First-principles data

| Crystal | System | Method | Remark | Average Sc bond length [Å] | Shortest Sc bond length [Å] | Effective co-ordination number of scandium | Largest scandium shift from the ideal position [Å] | Largest oxygen shift from the ideal position [Å] |
|---|---|---|---|---|---|---|---|---|
| perovskite CaTiO₃:Bi,Sc (2 Bi_Ca + 2 Sc_Ti per 8 f.u.) | one SQS realization, zero-stress geometry, s.g. P1 | r2SCAN+rVV10 | not checked against measurements | 2.070 | 2.017 | 5.9 | 0.12 | 0.66 |